Calculated properties

Calculations on Mn_Mg in MgV₂O₄ (#141) (substituted fraction x = 1/4) with hybrid DFT (HSE06) (remark: not the ground state) yield a density of states within about 0.4 eV of the Fermi level of 0.000 states/eV per atom, a net spin moment of the cell of 21 μB and a largest spin moment on one atom of 4.273 μB.
With DFT (PBEsol), we obtain for TaMo10 (C2/m) a density of states within about 0.4 eV of the Fermi level of 0.594 states/eV per atom.